PBEsol ΔSCF on r2SCAN+rVV10 geometries run on adsorbate-free Re (0001) facet, surface Re atom (bonded to 9 Re, and to Si of the adsorbate; level with the adsorbate-free surface's top heavy atom; one of 2 alike) beside the adsorbed product of the step SiMe3(NMe2) → SiMe3* + NMe2*, coverage 0.95 per nm² (remark: its lab check passed, but had no case like this; the product may have lower forms) finished: binding energy of the Re 4f7/2 photoemission line (zero at the Fermi level, calibrated using one measured line) = 40.33 eV, Re 4f7/2 chemical shift referenced to the substrate's own Re 4f7/2 line = -0.11 eV